Computed values

crystal & space group & case & theory & remark & result \\
\hline
Mn$_{3}$Cr$_{3}$O$_{8}$ & C2/m & - & r²SCAN & - & Curie–Weiss temperature -238 K \\
LaMnFeP$_{2}$ & I-4m2 & - & r²SCAN + spin-orbit coupling & - & magnetocrystalline anisotropy energy per unit volume 0.071 MJ/m³; magnetocrystalline anisotropy (MCA) 0.019 meV per magnetic atom \\
Rh$_{2}$AuSi$_{4}$ & R-3m & 197Au Mössbauer spectroscopy & r²SCAN & - & quadrupolar splitting for Au -3.10 mm/s; gold electric field gradient (V$_{zz}$) -29.2 ×10²¹ V/m²; EFG asymmetry parameter η at the Au site 0.00 \\
AgRhIrO$_{6}$ & P-31c & - & r²SCAN & - & Ir quadrupolar coupling magnitude 86.8 MHz; max. NQR freq. (Ir) 44.0 MHz \\
DyBi2O4Br & P4/mmm & - & r²SCAN & - & hole polaron effective mass 1.8 m₀ \\
Sr$_{2}$ScTaS$_{6}$ & P2$_{1}$/c & free holes & r²SCAN + spin-orbit coupling & The undoped crystal's own electrons and holes change the coefficient by 10 μV/K or more up to 10¹⁸ per cm³ at 900 K, and the second set's often at heavier doping and lower temperature too. Those values hang on the gap, and on giving electrons and holes the same relaxation time. r2SCAN usually makes a gap too narrow. HSE06 gives these bands a gap of 1.62 eV & maximum PF/τ at 300 K 6.3 ×10¹⁰ W/(m K² s); maximum PF/τ at 600 K 18 ×10¹⁰ W/(m K² s); maximum PF/τ at 900 K 30 ×10¹⁰ W/(m K² s) \\
ZnSe & R3m & - & r²SCAN + spin-orbit coupling & - & a-axis Seebeck coefficient α$_{a}$ (undoped, T = 900 K) -717 μV/K; intrinsic c-axis thermopower at 900 K -821 μV/K \\
CsK$_{4}$AuAs$_{2}$ & P6$_{3}$/mmc & 197Au Mössbauer spectroscopy & r²SCAN+rVV10 & - & quadrupolar splitting for Au -6.28 mm/s; gold electric field gradient (V$_{zz}$) -59.2 ×10²¹ V/m²; EFG asymmetry parameter η at the Au site 0.00 \\